DFT results

Formula  Case  Functional  Remark  Result
bare Rh(111)  W atom (bonded to O and 4 Cl, and to 2 Rh of the surface) of intact adsorbed WOCl4, coverage 1.01 per nm²  PBEsol ΔSCF on r2SCAN+rVV10 geometries  not checked against measurements; partly dissociated, with a bond stretched by over 18%; at best metastable, as a reacted form is lower; less sure for a transition metal in a compound  W 4f7/2 CLS after adding the surface's pre-adsorption work function (ref. W bonded to O and 4 Cl in WOCl4 gas) -4.22 eV
clean (100) surface of TiN  W atom (in F4W; bonded to 4 F, and to N and 2 Ti of the surface) of the adsorbed product of the step WF5* → WF4* + F* (earlier: WF6 dissociates at its bond to F), at a coverage of 0.86/nm²  r2SCAN ΔSCF on r2SCAN+rVV10 geometries  not checked against measurements; the product may have lower forms; less sure for a transition metal in a compound  W 4f7/2 BE shift from W with 6 bonded F neighbors in WF6 vapor (WF of the adsorbate-free surface added) -10.97 eV; W 4f7/2 binding-energy shift excluding final-state relaxation, with the pre-adsorption surface work function added (reference: W bonded to 6 F in gas-phase WF6) -6.38 eV; final-state (FS) term of the W 4f7/2 CLS (ref. W bound to 6 F in WF6 gas, adsorbate-free surface WF added) -4.59 eV
uncovered (0001) face of cobalt  W atom (in F4W; bonded to 4 F, and to Co of the surface) of the adsorbed product of the step WF5* → WF4* + F* (earlier: WF6 dissociates at its bond to F), at a coverage of 1.19/nm²  PBEsol ΔSCF on r2SCAN+rVV10 geometries  not checked against measurements; the product may have lower forms; less sure for a transition metal in a compound  W 4f7/2 BE shift from W with 6 bonded F neighbors in WF6 vapor (WF of the adsorbate-free surface added) -6.52 eV
clean (001)-oriented C54 TiSi2 surface  W atom (bonded to 4 N, and to 2 Si of the surface) of intact adsorbed W(NtBu)2(NMe2)2, at a coverage of 0.64/nm²  r2SCAN ΔSCF on r2SCAN+rVV10 geometries  not checked against measurements; the thin slab distorts; the surface is metastable, as it has a lower form; partly dissociated, with a bond stretched by over 18%; a bond of the surface opens; less sure for a transition metal in a compound  core-level W 4f7/2 binding-energy shift (relative to W bonded to 4 N in gaseous W(NtBu)2(NMe2)2, after adding the adsorbate-free surface's work function) -2.32 eV; initial-state part of the W 4f7/2 shift (relative to W bonded to 4 N in gaseous W(NtBu)2(NMe2)2, after adding the adsorbate-free surface's work function) 0.18 eV; final-state (screening) part of the W 4f7/2 shift (relative to W bonded to 4 N in gaseous W(NtBu)2(NMe2)2, after adding the adsorbate-free surface's work function) -2.50 eV